| crystal | symmetry | case | method | remark | result |
|---|---|---|---|---|---|
| Br4InK3 | I4/mmm, tetragonal | neutral bromine vacancy (V(Br)) (next to 1 In and 5 K), 32-atom cell | GGA-PBEsol | - | calculated widest DOS gap near the Fermi level E_F 1.555 eV; calculated energy separation between the highest filled and lowest empty states 0.509 eV |
| MoN2Ta | P-3m1, trigonal | (11-20) facet, 7.2 Å film | GGA-PBEsol | - | electronic density of states near the Fermi level (within about 0.2 eV) 0.552 states/eV per atom |
| Al2As3Ga2Sb | Cmm2, orthorhombic | arsenic-site sulfur (S(As)) (site 1 of 2), 1 in 12 | HSE06 hybrid DFT | - | substitution energy E_sub 0.51 eV |
| AlCa2GaIn2Mg10 | C2, monoclinic | - | r2SCAN meta-GGA | - | ω_max(Γ) of the simulation cell 286.1 cm-1 |
| ordered PtSe1.5Te0.5 | P2/m, monoclinic | tellurium-site arsenic (As(Te)), 1 in 4 | rVV10 | - | substitution energy E_sub 0.13 eV |
| As3B5PSb | R3m, rhombohedral | - | GGA-PBEsol | - | lowest optical phonon frequency at Γ (imaginary shown as negative) 82.41 cm-1 |
| CaIrO3-type MgO3Si | - | oxygen-site carbon (C(O)) (site 2 of 2), 1 in 36 | HSE06 hybrid DFT | - | substitution energy E_sub 8.40 eV |
| Rh7In3 | C2/m | - | GGA-PBEsol | - | mean atomic volume 15.2 A^3/atom |
| Ni3Pt2 | I4/mmm, tetragonal | (110) facet, 7.6 Å film | GGA-PBEsol | - | surface formation energy 2.35 J/m2 |
| BaAu2Ga2 | I4/mmm | neutral H interstitial, 25-atom cell, from the pure elements | r²SCAN+SOC | doubtful: it includes the strain energy of another functional's geometry | formation energy -0.11 eV |
| Hf5Co4Pd | P4/mmm | - | r²SCAN+rVV10 | - | electronic density of states near the Fermi level (within about 0.4 eV) 0.577 states/eV per atom; spin polarization near the Fermi level 33.82 %; max. atomic spin moment m_s 1.489 Bohr magnetons |
| ZnCd3Se8 | R-3 | - | DFT-LDA | - | heat of formation -0.32 eV/atom |
| Al3BaMg9 | P-1, triclinic | - | r²SCAN-L | - | electronic density of states near the Fermi level (within about 0.4 eV) 0.402 states/eV per atom |
| CsKS | P4/nmm, tetragonal | - | HSE06 hybrid DFT | - | mean atomic volume 36.4 A^3/atom |
| RbK4F5 | - | (110) film, about 11 Å thick ({321} on the underlying cubic axes), with Tl for the outermost K | DFT-LDA | - | electron affinity (EA) 1.76 eV |
| AgAu4Pt | Cmc2_1, orthorhombic | (110) facet, 8.4 Å film | r²SCAN+SOC | - | work function 5.04 eV |
| HfSiO4 | I41/amd | - | r2SCAN meta-GGA | doubtful | electron band mass 4.68 m_e |
| O3Sn2Zn | Pmmn, orthorhombic | - | MACE-MPA-0+D3(BJ) (machine-learned potential) | - | heat of formation -1.35 eV/atom |
| Al2MgPt9 | P4/mmm, tetragonal | neutral platinum vacancy (V(Pt)) (site 1 of 4), 48-atom cell | HSE06 hybrid DFT | - | electronic density of states near the Fermi level (within about 0.4 eV) 0.522 states/eV per atom |
| Cd2Mg2S3Se | Cm, monoclinic | - | PET-OMat-S (machine-learned potential) | - | bulk elastic modulus 51 GPa |
| Ga2GeS | I-42d, tetragonal | (110) facet, 7.9 Å film | GGA-PBEsol | - | E_vac − E_VBM 4.91 eV |
| BNi3 | Cmcm, orthorhombic | nickel-site cobalt (Co(Ni)) (14-fold site), 1 in 18 | r2SCAN meta-GGA | - | electronic density of states near the Fermi level (within about 0.4 eV) 0.784 states/eV per atom; spin polarization near the Fermi level -11.71 %; cell spin magnetic moment 2.299 Bohr magnetons; max. atomic spin moment m_s 1.702 Bohr magnetons |
| C3PZr4 | P6_3/mmc, hexagonal | neutral carbon vacancy (V(C)) (site 1 of 2), 48-atom cell, from the pure elements | r2SCAN meta-GGA | - | formation energy 1.83 eV |
| AsIn2La5 | I4/mcm, tetragonal | arsenic-site tin (Sn(As)), 1 in 4 | MACE-MPA-0 (machine-learned potential) | - | substitution energy E_sub 0.69 eV |